Simulation summary

Formula & Symmetry & System & Functional & Result \\
\hline
GeSi2Sn (010) & Cm & t_film = 10.3 Å & revPBE & theoretical energy gap 0.00 eV \\
C2NbTa (010) & C2/m & t_film = 4.7 Å & r2SCAN & average nearest-neighbor distance 2.168 angstrom; slab thickness d between the centres of the outermost atoms 3.221 angstrom; smallest interatomic separation 2.094 angstrom \\
MoS3Se3W2 & Cm & - & vdW-DF2 & theoretical energy gap 1.01 eV \\
S4SnTi & Imma & - & PBE & formation enthalpy -0.78 eV per atom \\
N5Ti2VZr2 (010) & Imm2 & t_film = 6.5 Å & r2SCAN & magnetic moment 0.10 μB per atom \\
CoNi4Si10 & Immm & - & r2SCAN & DOS near E_F (about ±0.4 eV) 0.178 states/eV per atom \\
Al4P2AsSb & R3m & neutral As-on-Al antisite (next to 4 P), 32-atom cell & r2SCAN & average outward displacement of the defect's nearest neighbors 0.108 angstrom; largest atomic shift in the host crystal 0.150 angstrom \\
AlIn3Mg2O8 & R-3m & - & MACE-MPA-0 (machine-learned potential) & C44 60.41 GPa \\